DFT results

Formula; Space group; Case; Theory; Remark; Surface energy per unit area [J m⁻²]
Nb₇Mo; I4/mmm; (100)-oriented surface, film thickness 4.6 Å; HSE06; doubtful: it includes the strain energy of another functional's geometry; 2.42
Pd₂AuSn₄; R3̄m; (0001)-oriented surface, film thickness 9.2 Å; r2SCAN; -; 0.87
SrRhGa; P4/nmm; (100) surface, 17.4 Å film; r2SCAN; -; 1.03
Ir₂Rh; I4/mmm; (100)-oriented surface, film thickness 6.7 Å; LDA; -; 3.78
potassium tetrafluoromanganate(III); P2₁/c; (010)-oriented surface, film thickness 7.7 Å; BEEF-vdW; doubtful: it includes the strain energy of another functional's geometry; 0.35
Au₆GeBi₂; P3̄m1; (0001)-oriented surface, film thickness 11.6 Å; SCAN+rVV10; doubtful: it includes the strain energy of another functional's geometry; 0.84
Mg₄PtPdGe₂; P6̄m2; (112̄0)-oriented surface, film thickness 8.8 Å; PET-MAD-S 1.6 (machine-learned potential); -; 1.00
YCuPb; P63mc; (10-10) surface, 15.8 Å film; LDA; doubtful: it includes the strain energy of another functional's geometry; 1.59
RbMo₃Se₃; P6₃/m; (0001)-oriented surface, film thickness 4.5 Å; r²SCAN+D3(BJ)-ATM; -; 1.05
SrGa₅; P6/mmm; (112̄0)-oriented surface, film thickness 6.8 Å; PET-OMat-S (machine-learned potential); -; 0.46
CsRhSe₂; P3̄m1; (112̄0)-oriented surface, film thickness 9.7 Å; vdW-DF2; -; 0.39
barium titanium oxide; P2₁/m; (001)-oriented surface, film thickness 6.3 Å; rigid-ion Morse (force field); -; 0.43